a collision-limit estimate on ωB97M-V//PBE0-D3(BJ) predicts that the gas-phase reaction MgCl(NCO) → MgCl + NCO (remark: not checked against measurements) has a log₁₀ of the upper-bound high-pressure-limit rate coefficient in s⁻¹ at 200 °C of -32.7, a log₁₀ of the upper-bound high-pressure-limit rate coefficient in s⁻¹ at 300 °C of -23.8 and a log₁₀ of the upper-bound high-pressure-limit rate coefficient in s⁻¹ at 400 °C of -17.6.